DFT results

| compound | symmetry | method | result |
|---|---|---|---|
| Pt2In2As | P3m1, No. 156 | r2SCAN | ρ_calc 11.42 g/cm³; energy above the lowest-energy combination of other phases 249 meV atom⁻¹; cohesion energy 4.17 eV atom⁻¹; DOS at EF 0.34 per eV per atom |
| NiAl4 | Imma | r2SCAN | ρ_calc 3.61 g/cm³; energy above the lowest-energy combination of other phases 29 meV atom⁻¹; cohesion energy 4.10 eV atom⁻¹; DOS at EF 0.25 per eV per atom |
| hafnium(IV) selenite | R-3, No. 148 | r2SCAN+rVV10 | ρ_calc 5.00 g/cm³; energy above the lowest-energy combination of other phases 37 meV atom⁻¹; cohesion energy 5.05 eV atom⁻¹ |
| SrSnN2 | P2_12_12_1, No. 19 | r2SCAN | ρ_calc 5.82 g/cm³; energy above the lowest-energy combination of other phases -3 meV atom⁻¹; cohesion energy 4.15 eV atom⁻¹ |